Simulation summary

low-density a-InGaZnO₄ (ρ = 5.24 g/cm³), O atom (of those within 4 Å) whose 1s level changes most at an O vacancy (charge +2) by r2SCAN with a full core hole (remark: such values missed their lab check; a learned potential made the glass; some sites aren't minima in HSE06; most sites include a lasting rearrangement of the glass) → shift of the centroid of the O K-edge absorption (relative to the same atom without the defect, mean over 35 sites) -0.12 eV, shift of the centroid of the O K-edge absorption (relative to the same atom without the defect, lowest of 35 sites) -0.65 eV, shift of the centroid of the O K-edge absorption (relative to the same atom without the defect, highest of 35 sites) 0.41 eV, scatter (1σ) of the shift of the centroid of the O K-edge absorption (over 35 sites) 0.26 eV, shift of the centroid of the O K-edge absorption (relative to the same atom without the defect, mean over the 3 sites where it's bonded to 1 Ga and 2 Zn) -0.10 eV, shift of the centroid of the O K-edge absorption (relative to the same atom without the defect, mean over the 3 sites where it's bonded to 2 In and 1 Ga) -0.13 eV
amorphous In-Zn oxide (In:Zn = 1:5), O atom (of those within 4 Å) whose 1s level changes most at an O vacancy (charge 0) by LAK with a full core hole on r2SCAN geometries (remark: such values missed their lab check; a learned potential made the glass; some sites may ionize in a larger cell; some sites include a lasting rearrangement of the glass) → shift of the centroid of the O K-edge absorption (relative to the same atom without the defect, mean over 24 sites) -0.05 eV, shift of the centroid of the O K-edge absorption (relative to the same atom without the defect, lowest of 24 sites) -0.54 eV, shift of the centroid of the O K-edge absorption (relative to the same atom without the defect, highest of 24 sites) 0.34 eV, scatter (1σ) of the shift of the centroid of the O K-edge absorption (over 24 sites) 0.22 eV, shift of the centroid of the O K-edge absorption (relative to the same atom without the defect, mean over the 9 sites where it's bonded to 1 In and 3 Zn) -0.05 eV, shift of the centroid of the O K-edge absorption (relative to the same atom without the defect, mean over the 8 sites where it's bonded to 4 Zn) -0.04 eV
amorphous 2:1:2 indium-gallium-zinc oxide, O atom (of those within 4 Å) whose 1s level changes most at an O vacancy (charge 0) by r2SCAN with a full core hole (remark: such values missed their lab check; a learned potential made the glass; some sites may ionize in a larger cell; some sites include a lasting rearrangement of the glass) → shift of the centroid of the O K-edge absorption (relative to the same atom without the defect, mean over 27 sites) -0.01 eV, shift of the centroid of the O K-edge absorption (relative to the same atom without the defect, lowest of 27 sites) -0.40 eV, shift of the centroid of the O K-edge absorption (relative to the same atom without the defect, highest of 27 sites) 0.42 eV, scatter (1σ) of the shift of the centroid of the O K-edge absorption (over 27 sites) 0.18 eV, shift of the centroid of the O K-edge absorption (relative to the same atom without the defect, mean over the 5 sites where it's bonded to 2 In, 1 Ga and 1 Zn) -0.13 eV